DFT results

1. Cs2Rb2Au2PAs (space group Pm): DFT (LDA) (remark: doubtful: it includes the strain energy of another functional's geometry) ΔEf -0.53 eV atom⁻¹
2. MnFe9CoPt (space group I4/mmm), I4/mmm order with 100% unlike pairs: DFT-PBEsol ΔEf 0.02 eV atom⁻¹
3. ZnIn2Te2 (space group P21/m, No. 11): DFT-r2SCAN ΔEf -0.25 eV atom⁻¹
4. InPtNiMg (space group P4/mmm, No. 123): SevenNet-0 (machine-learned potential) ΔEf -0.45 eV atom⁻¹
5. AlAg2BaS4 (space group I-42m, No. 121): PET-MAD-S 1.6 (machine-learned potential) ΔEf -1.14 eV atom⁻¹
6. Zn4CuBa5 (space group P4/mmm, No. 123): DFT-r2SCAN ΔEf -0.10 eV atom⁻¹
7. AuPt2Te6 (space group P-31m, No. 162): DFT-PBEsol ΔEf -0.30 eV atom⁻¹
8. NiZrSi2 (space group Cmcm, No. 63): optB86b-vdW (remark: doubtful: it includes the strain energy of another functional's geometry) ΔEf -0.75 eV atom⁻¹
9. Ni2In-type CaH2 (space group P63/mmc), started as Cmcm: DFT-PBEsol ΔEf -0.58 eV atom⁻¹ [measured: CaH2 (orthorhombic, Pnma): formation enthalpy = -181.5 kJ/mol]
10. Al2GaC (space group P63/mmc, No. 194): DFT-HSE06 (remark: doubtful: it includes the strain energy of another functional's geometry) ΔEf -0.07 eV atom⁻¹
11. TaGaSrSe5 (space group C2/c, No. 15): DFT-PBEsol ΔEf -0.89 eV atom⁻¹
12. AgNa2Fr3SbP (space group R3m, No. 160): PET-MAD-S 1.6 (machine-learned potential) ΔEf -0.32 eV atom⁻¹
13. CdRhH6 (space group R-3): MS0 (remark: doubtful: it includes the strain energy of another functional's geometry) ΔEf 0.29 eV atom⁻¹
14. RbAuF6 (space group R-3): PET-MAD-S 1.6+D3(BJ) (machine-learned potential) ΔEf -1.72 eV atom⁻¹
15. Ga6CoLa (space group P4/mmm, No. 123): PET-OMat-S (machine-learned potential) ΔEf -0.41 eV atom⁻¹
16. CuMo4Ti5 (space group P4/mmm, No. 123): PET-OMat-S (machine-learned potential) ΔEf -0.07 eV atom⁻¹